## the reaction Ru(acac)2(CO)2* → Ru(acac)2(CO)* + CO* on Ru(0001) precovered with 15.7 Zn per nm², 1.59 nm² cell, acac: acetylacetonate
r2SCAN+rVV10//rev-vdW-DF2 results
remark: the same calculation in rev-vdW-DF2 missed its lab check on clean surfaces' barriers; it binds differently on the clean surface
energy of the transition state less that on the clean surface, both relative to the gas: 4.27 eV